Calculated properties

According to DFT-r2SCAN, monoclinic Ir2TaSc [Pm, monoclinic] has a density of states within about 0.2 eV of the Fermi level of 0.506 states/eV per atom, a mean Fermi velocity of 4.869 10⁵ m/s, a Drude plasma energy (mean over directions) of 4.625 eV and a resistivity times mean free path, ρλ (mean over directions) of 12.60 10⁻¹⁶ Ω m².
According to DFT-HSE06, Zr6RhNi [Pm-3] (remark: without LO-TO splitting) has a highest zone-center phonon of 235 cm-1.